Q: What does r²SCAN give for rhombohedral Hf2SnP [R3m]?
A: The nearest-neighbour Hf–P distance is 2.53 Å and the nearest-neighbour Hf–Sn distance is 3.01 Å.

Task: estimate the r²SCAN result for rhombohedral Pr2H4S [R-3m].
Answer: nearest-neighbour Pr–H distance 2.29 Å and nearest-neighbour Pr–S distance 2.98 Å

Q: What does r²SCAN give for hexagonal ScNb2B6 [P6/mmm]?
A: The B–B nearest-neighbor distance is 1.79 Å, the nearest-neighbour Nb–B distance is 2.46 Å and the nearest-neighbour Sc–B distance is 2.46 Å.

Q: What does r²SCAN give for Ti3VIn2 [P-3m1]?
A: The nearest-neighbour Ti–In distance is 2.77 Å and the nearest-neighbour Ti–V distance is 2.86 Å.